1. HgCuBa2TlO5 (I4mm): r2SCAN+U calculated band gap 0.0 eV
2. Mg2ScPN4 (Pmn21): HSE06 calculated band gap 4.0 eV
3. Dy3CeK3S8 (R-3m): r2SCAN+rVV10 (remark: 4f levels left out) calculated band gap 1.5 eV
4. PuAg2LiO4 (P2/m): HSE06 calculated band gap 2.5 eV
5. Zr3TiN4 (R-3m): HSE06 calculated band gap 0.0 eV
6. PuKRbBr6 (P-31c): HSE06 calculated band gap 2.2 eV
7. LiScPu2O8 (Cmmm): HSE06 calculated band gap 2.3 eV
8. ZrInNiSe3 (Cmcm): HSE06 calculated band gap 0.5 eV
9. H2O (Cmc21): HSE06 calculated band gap 7.4 eV; vs measured: H2O (ice, P63/mmc): optical gap = 7.4 eV (ultraviolet absorption edge)
10. VFeTe2 (P2_1/c): HSE06 calculated band gap 0.6 eV
11. AgCu2La (R-3m): r2SCAN calculated band gap 0.0 eV
12. Al2AuCuSe4 (I-42m): r2SCAN calculated band gap 0.7 eV